{"compound": "zirconium boride ZrB₂", "space_group": "#191", "system": "O bound to the Zr vacancy, O next to 2 B", "method": "r2SCAN", "energy quantum of the softest of the three localised oxygen vibrations with the host held fixed [meV]": 59, "intermediate ħω of the three localized O modes in a rigid host lattice [meV]": 65, "vibrational quantum hν of O in a rigid host (stiffest of three modes) [meV]": 73}